Computed values

When a Cl atom (in Cl3MoO; bonded to Mo, and to 2 Co of the surface) of the adsorbed product of the step MoOCl4 → MoOCl3* + Cl* on bare (0001)-oriented cobalt surface (surface coverage 1.19 nm⁻²) is calculated with RPBE ΔSCF on r2SCAN+rVV10 geometries (remark: its lab check passed, but had no case like this; the product may have lower forms), the core-level Cl 2p3/2 binding energy (from the Fermi level, calibrated to one measured line) is 198.61 eV.
We ran r2SCAN ΔSCF on r2SCAN+rVV10 geometries on a Cl atom (in Cl3Hf; bonded to Hf, and to Ru of the surface; one of 2 alike) of the adsorbed product of the step HfCl4 → HfCl3* + Cl* on bare (0001)-oriented ruthenium surface (surface coverage 0.99 nm⁻²) (remark: its lab check passed, but had no case like this; the product may have lower forms) and found that its core-level Cl 2p3/2 binding energy (from the Fermi level, calibrated to one measured line) is 199.14 eV.
We ran RPBE ΔSCF on r2SCAN+rVV10 geometries on a Cl atom (in C2H6ClSi; bonded to Si, and to Ir of the surface) of reacted SiMe2Cl2 (split into C2H6ClSi (on Ir) and Cl (on Ir)) on bare (111)-oriented iridium surface (surface coverage 0.98 nm⁻²) (remark: its lab check passed, but had no case like this; other products may be lower) and found that its core-level Cl 2p3/2 binding energy (from the Fermi level, calibrated to one measured line) is 198.79 eV.
We ran PBEsol ΔSCF on r2SCAN+rVV10 geometries on a Cl atom (in Cl4Ta; bonded to Ta, and to Ru of the surface) of reacted TaCl5 (split into Cl4Ta (on Al and Ru) and Cl (on Al and Ru)) on clean RuAl(110) surface (surface coverage 1.00 nm⁻²) (remark: its lab check passed, but had no case like this; other products may be lower) and found that its core-level Cl 2p3/2 binding energy (from the Fermi level, calibrated to one measured line) is 198.89 eV.
When a Cl atom (bonded to 3 Mo of the surface; one of 3 alike) of reacted SiHCl3 (split into SiH (on Mo) and 3 × Cl (on Mo)) on bare (110)-oriented molybdenum surface (surface coverage 0.89 nm⁻²) is calculated with r2SCAN ΔSCF on r2SCAN+rVV10 geometries (remark: its lab check passed, but had no case like this; other products may be lower), the core-level Cl 2p3/2 binding energy (from the Fermi level, calibrated to one measured line) is 199.40 eV.
We ran r2SCAN ΔSCF on r2SCAN+rVV10 geometries on a Cl atom (bonded to Al; one of 3 alike) of intact adsorbed AlCl3 on Si(100)-(2×1) slab with one OH at the same end of every dimer in a row and one H at the opposite end (surface coverage 0.85 nm⁻²) (remark: its lab check passed, but had no case like this) and found that its core-level Cl 2p3/2 binding energy (from the vacuum level of the adsorbate-free surface, calibrated to one measured line) is 203.49 eV.
We ran r2SCAN ΔSCF on r2SCAN+rVV10 geometries on a Cl atom (bonded to Si of the surface) of reacted HfCl4 (split into Cl3Hf (on O) and Cl (on Si)) on CH3-terminated amorphous SiO2 (4.1 Si-CH3 nm⁻²) (surface coverage 0.69 nm⁻²) (remark: its lab check passed, but had no case like this; one small patch, and a learned potential made the glass; other products may be lower) and found that its core-level Cl 2p3/2 binding energy (from the vacuum level of the adsorbate-free surface, calibrated to one measured line) is 204.70 eV.
When a Cl atom (bonded to Zr; accepting an H bond from O; Cl-Zr 2.59 Å; one of 3 alike) of intact adsorbed ZrCl4 on amorphous InGaZnO4 with 6.9 OH per nm² (coverage 0.86 per nm²) is calculated with PBEsol ΔSCF on r2SCAN+rVV10 geometries (remark: its lab check passed, but had no case like this; one small patch, and a learned potential made the glass; the surface is metastable, as it has a lower form; a bond of the surface opens), the core-level Cl 2p3/2 binding energy (from the vacuum level of the adsorbate-free surface, calibrated to one measured line) is 202.65 eV.
We ran PBEsol ΔSCF on r2SCAN+rVV10 geometries on a Cl atom (in AlCl2; bonded to Al) of reacted AlMeCl2 (split into AlCl2 (on Ni and Si) and CH3 (on Si)) on clean (010) face of orthorhombic NiSi (Pnma, shortest axis b) (surface coverage 0.89 nm⁻²) (remark: its lab check passed, but had no case like this; the thin slab distorts; the surface is metastable, as it has a lower form; other products may be lower) and found that its core-level Cl 2p3/2 binding energy (from the Fermi level, calibrated to one measured line) is 198.43 eV.
When a Cl atom (bonded to Hf; one of 4 alike) of intact adsorbed HfCl4 on AlN(10-10), with one F on each top Al and one H on each top N (coverage 1.08 per nm²) is calculated with PBEsol ΔSCF on r2SCAN+rVV10 geometries (remark: its lab check passed, but had no case like this), the core-level Cl 2p3/2 binding energy (from the vacuum level of the adsorbate-free surface, calibrated to one measured line) is 204.44 eV.
We ran HSE06 ΔSCF on r2SCAN+rVV10 geometries on a Cl atom (bonded to Hf, and to 2 Hf of the surface) of intact adsorbed HfCl4 on bare monoclinic HfO2(-111) (coverage 0.76 per nm²) (remark: its lab check passed, but had no case like this; partly dissociated, with a bond stretched by over 18%) and found that its core-level Cl 2p3/2 binding energy (from the vacuum level of the adsorbate-free surface, calibrated to one measured line) is 203.83 eV.
We ran PBEsol ΔSCF on r2SCAN+rVV10 geometries on a Cl atom (bonded to Si of the surface) of reacted AlMe2Cl (split into Al (on N), 2 × CH3 (on Si) and Cl (on Si)) on clean (0001) surface of β-Si3N4 (surface coverage 0.67 nm⁻²) (remark: its lab check passed, but had no case like this; the surface is metastable, as it has a lower form; other products may be lower) and found that its core-level Cl 2p3/2 binding energy (from the vacuum level of the adsorbate-free surface, calibrated to one measured line) is 205.08 eV.
When a Cl atom (in Cl2HSi; bonded to Si) of reacted SiHCl3 (split into Cl2HSi (on W) and Cl (on W)) on bare W(110) (coverage 0.88 per nm²) is calculated with PBEsol ΔSCF on r2SCAN+rVV10 geometries (remark: its lab check passed, but had no case like this; other products may be lower), the core-level Cl 2p3/2 binding energy (from the Fermi level, calibrated to one measured line) is 199.01 eV.
When a Cl atom (bonded to Mo; accepting an H bond from O) of intact adsorbed MoOCl4 on hydroxylated alpha-phase Al2O3 (0001) with 15.3 × 10¹⁴ bridging OH groups per cm² (surface coverage 0.73 nm⁻²) is calculated with HSE06 ΔSCF on r2SCAN+rVV10 geometries (remark: its lab check passed, but had no case like this; a bond of the surface opens; less sure, as electrons probably drifted into a level that the hole pulls down), the core-level Cl 2p3/2 binding energy (from the vacuum level of the adsorbate-free surface, calibrated to one measured line) is 202.38 eV.
We ran r2SCAN ΔSCF on r2SCAN+rVV10 geometries on a Cl atom (in Cl3Hf; bonded to Hf; one of 3 alike) of the adsorbed product of the step O-H* + HfCl4 → O-HfCl3* + HCl on TiN(111) with a complete O monolayer at the would-be N positions and 1/3 ML of H bound to O (surface coverage 1.08 nm⁻²) (remark: its lab check passed, but had no case like this; an idealized termination; the product may have lower forms) and found that its core-level Cl 2p3/2 binding energy (from the Fermi level, calibrated to one measured line) is 198.57 eV.
We ran PBEsol ΔSCF on r2SCAN+rVV10 geometries on a Cl atom (in ClH2Si; bonded to Si) of reacted SiH3Cl (split into ClH2Si (on Cu) and H (on Cu)) on bare (111)-oriented copper surface (surface coverage 1.14 nm⁻²) (remark: its lab check passed, but had no case like this; other products may be lower) and found that its core-level Cl 2p3/2 binding energy (from the Fermi level, calibrated to one measured line) is 198.87 eV.
When a Cl atom (in Cl5W; bonded to W, and to 2 Rh of the surface) of reacted WCl6 (split into Cl5W (on Rh) and Cl (on Rh)) on bare (111)-oriented rhodium surface (surface coverage 1.01 nm⁻²) is calculated with r2SCAN ΔSCF on r2SCAN+rVV10 geometries (remark: its lab check passed, but had no case like this; other products may be lower), the core-level Cl 2p3/2 binding energy (from the Fermi level, calibrated to one measured line) is 198.55 eV.
When a Cl atom (in ClMoO2; bonded to Mo, and to Pd of the surface) of the adsorbed product of the step MoO2Cl2 → MoO2Cl* + Cl* on bare Pd(111) (coverage 0.95 per nm²) is calculated with PBEsol ΔSCF on r2SCAN+rVV10 geometries (remark: its lab check passed, but had no case like this; the product may have lower forms), the core-level Cl 2p3/2 binding energy (from the Fermi level, calibrated to one measured line) is 198.48 eV.
We ran PBEsol ΔSCF on r2SCAN+rVV10 geometries on a Cl atom (bonded to Ti; Cl-Ti 2.22 Å) of intact adsorbed TiCl4 on clean CoSi2(111) with the surface stacking sequence Si/Co/Si (surface coverage 0.91 nm⁻²) (remark: its lab check passed, but had no case like this; at best metastable, as a reacted form is lower) and found that its core-level Cl 2p3/2 binding energy (from the Fermi level, calibrated to one measured line) is 198.25 eV.
We ran RPBE ΔSCF on r2SCAN+rVV10 geometries on a Cl atom (bonded to Hf; one of 2 alike) of gaseous dichlorobis(cyclopentadienyl)hafnium (HfCp2Cl2) (free gas-phase molecule) (remark: its lab check passed, but lacked some of these elements) and found that its core-level Cl 2p3/2 binding energy (from the vacuum level, calibrated to one measured line) is 204.14 eV and its core-level Cl 2p3/2 binding-energy shift (relative to Cl bonded to H in gaseous HCl) is -3.25 eV.